Q: What does harmonic transition-state theory on r2SCAN+rVV10//rev-vdW-DF2 give for the reaction Ru(CH2CHCHCH2)(PhEt)* → Ru(CH2CHCHCH)(PhEt)* + H* on Ru(0001) precovered with 7.5 NH per nm² (1.59 nm² cell, PhEt: ethylbenzene) (remark: the same calculation in rev-vdW-DF2 missed its lab check on clean surfaces' barriers; an adsorbate's ring lies on the surface, and has nearly left its metal; the layer has a lower arrangement that the search missed; the barrier may be far too high, as the path may not begin at the reactant's lowest pose; may be too fast, as any rise to the separated fragments isn't counted)?
A: The log10(k_f/s⁻¹) at 200 °C is 2.4, the log10(k_f/s⁻¹) at 300 °C is 4.4 and the log10(k_f/s⁻¹) at 400 °C is 5.8.

Task: estimate the harmonic transition-state theory on optB88-vdW//rev-vdW-DF2 result for the reaction HCOOH* → HCOO* + H* on Mo(110) precovered with 1.7 C6H6 per nm² (1.75 nm² cell) (remark: the same calculation in rev-vdW-DF2 missed its lab check on clean surfaces' barriers).
Answer: log10(k_f/s⁻¹) at 200 °C 8.5, log10(k_f/s⁻¹) at 300 °C 9.3, log10(k_f/s⁻¹) at 400 °C 9.9 and 300 °C reverse rate constant per site at unit coverages, log10(k/s⁻¹) -1.8